crystal, case, functional, remark, "lg(r_net / s⁻¹) per site, competing pathways excluded, T = 150 °C", "lg(r_net / s⁻¹) per site, competing pathways excluded, T = 250 °C", "lg(r_net / s⁻¹) per site, competing pathways excluded, T = 350 °C", "lg(r_net / s⁻¹) per site, competing pathways excluded, T = 450 °C"
methylated amorphous SiO2 with 2.8 Si-CH3/nm² and 1.4 OH/nm² (model of SiOCH), "reaction O-H* + SiMe(NMe2)3 → O-SiMe(NMe2)2* + HNMe2 (SiMe(NMe2)3 = tris(dimethylamino)(methyl)silane), 1.45 nm² slab cell, gas phase at 10 Pa", transition-state theory on rev-vdW-DF2//r²SCAN+rVV10, this method missed its lab check on sticking probabilities; one patch of a glass that a learned potential made; the slab may have a lower form, -2.4, -2.7, -2.9, -3.0